Hf3Zr3Al6C10 (P3m1) by PET-OMAD-S (machine-learned potential) -> B_0 196 GPa
Hf5ZrN6 (P-6m2), P = 8 GPa by r²SCAN -> calculated electronic band gap 0.0 eV
Mo2S3Se (P-3m1), (0001) plane strained biaxially by +2% by MACE-MPA-0+D3(BJ) (machine-learned potential) -> ΔE vs. the undeformed cell 14.06 meV/atom, average in-plane stress (σ_xx + σ_yy)/2 (tensile > 0) 5.829 GPa
BAlAsBi (R3m) by GGA-PBEsol (remark: doubtful: the gap is so narrow that the bands may be inverted) -> m_e* 0.04 m_e
Y4AgHg2In (R-3m), shear strain of +2.25% between the [0001] and [11-20] directions by GGA-PBEsol -> calculated electronic band gap 0.0 eV
RuAl2 (I4/mmm), +2% [100] uniaxial strain by GGA-PBE -> atomic volume 14 Å^3/atom
YScAlN3 (Imm2), P = 4 GPa by MACE-MPA-0+D3(BJ) (machine-learned potential) -> atomic volume 11 Å^3/atom
TiLi2Al (Fm-3m) by WC -> density of states within about 0.2 eV of the Fermi energy 0.571 states/eV per atom, average Fermi velocity 3.406 10⁵ m/s